LDA gives AlBN2 (Pmmn, No. 59) (remark: doubtful: it includes the strain energy of another functional's geometry) an energy of formation of -1.18 eV per atom.

TPSS predicts that MoTi3S8 (P-6m2, No. 187) (remark: doubtful: it includes the strain energy of another functional's geometry) has an energy of formation of -1.08 eV per atom.